Fe2CoPt (P-6m2) was studied in PBEsol, where its N(E) within ~0.4 eV of EF equals 1.127 states/eV per atom, its degree of spin polarisation around EF equals -49.94 % and its highest spin moment of any atom equals 2.685 μB.
Within rVV10, rhombohedral manganese platinum sulfide (Mn3PtS8) (R-3m, no. 166) is found to have a lattice constant a of 6.850 Å and a c of 17.05 Å.
Within r²SCAN+D3(BJ)-ATM, Cl incorporated on the C sublattice (site 2 of 3) in orthorhombic Nb8C3N5 (Amm2, no. 38) (1 in every 6 substituted) is found to have a N(E) within ~0.4 eV of EF of 0.328 states/eV per atom.
The (100) facet of monoclinic indium gallium telluride (InGaTe3) (C2, no. 5) (thickness t = 6.4 Å) was studied in WC, where its ionization potential (IP) equals 5.21 eV.
Within r²SCAN, neutral Cu at an interstitial site in orthorhombic YSO (Cmce, no. 64) (36-atom supercell, elemental reference states) is found to have an energy of formation of 3.44 eV.
Within r²SCAN-L, In2Ga2Al2N3AsP2 (P1) is found to have a N(E) within ~0.4 eV of EF of 0.102 states/eV per atom.
orthorhombic PdCuAg5Au intermetallic (Fmm2, no. 42) was studied in PET-OMAD-S (machine-learned potential), where its mean atomic volume equals 15.7 Å³/atom.
Within HSE06, the monoclinic BaAg2SiS2Te2(100) surface (C2, no. 5) (thickness t = 10.7 Å) is found to have an ionization potential (IP) of 5.80 eV.